First-principles data

Calculations on a Si dangling bond (backed by two C and one O) near the interface of SiO2 on 3C-SiC(001) (0.8 Å into the 3C-SiC from interface 1, total charge 0, reaction: Si• + H2 → Si-H + H) with r2SCAN (remark: one path at one site in one model; the reactants have a lower arrangement; the products have a lower arrangement; only H's modes are counted; the same calculation in HSE06 missed its lab check) yield a ΔZPE of the forward barrier for H of -0.147 eV, a ZPE correction to Ea,fwd with D in place of H of -0.104 eV, a zero-point correction to the reverse barrier with hydrogen of -0.031 eV, a zero-point shift of the backward barrier, ²H of -0.022 eV, a ZPE correction to the reaction energy (H) of -0.117 eV and a zero-point energy correction to the reaction energy, with deuterium of -0.082 eV.

Calculations on a single oxygen vacancy near the interface between (100)-oriented orthorhombic Hf0.5Zr0.5O2 and the amorphous Al2O3 beneath it (5.1 Å into the amorphous Al2O3 from interface 1, total charge +1, reaction: H in the O vacancy → the vacancy + H on a nearby anion) with r2SCAN (remark: one path at one site in one model; an end point may not be fully relaxed; only H's modes are counted; not checked against measurements) yield a ΔZPE of the forward barrier for H of -0.044 eV, a ZPE correction to Ea,fwd with D in place of H of -0.031 eV, a zero-point correction to the reverse barrier with hydrogen of -0.157 eV, a zero-point shift of the backward barrier, ²H of -0.111 eV, a ZPE correction to the reaction energy (H) of 0.113 eV and a zero-point energy correction to the reaction energy, with deuterium of 0.080 eV.

With r2SCAN, we obtain for an unsaturated bond on a Si atom bonded to three other Si atoms, close to the interface of SiO2 on Si(001) (0.7 Å into the Si from interface 2, total charge 0, reaction: Si-H + H2O → Si-OH + H2) (remark: one path at one site in one model; only H's modes are counted; not checked against measurements) a ΔZPE of the forward barrier for H of -0.153 eV, a ZPE correction to Ea,fwd with D in place of H of -0.108 eV, a zero-point correction to the reverse barrier with hydrogen of 0.007 eV, a zero-point shift of the backward barrier, ²H of 0.005 eV, a ZPE correction to the reaction energy (H) of -0.160 eV and a zero-point energy correction to the reaction energy, with deuterium of -0.113 eV.

Calculations on a single oxygen vacancy near the interface between (100)-oriented orthorhombic HfO2 and the amorphous SiO2 beneath it (1.8 Å into the orthorhombic HfO2 from interface 2, total charge +1, reaction: H in the O vacancy → the vacancy + H on a nearby anion) with r2SCAN (remark: one path at one site in one model; only H's modes are counted; not checked against measurements) yield a ΔZPE of the forward barrier for H of -0.050 eV, a ZPE correction to Ea,fwd with D in place of H of -0.035 eV, a zero-point correction to the reverse barrier with hydrogen of -0.166 eV, a zero-point shift of the backward barrier, ²H of -0.117 eV, a ZPE correction to the reaction energy (H) of 0.116 eV and a zero-point energy correction to the reaction energy, with deuterium of 0.082 eV.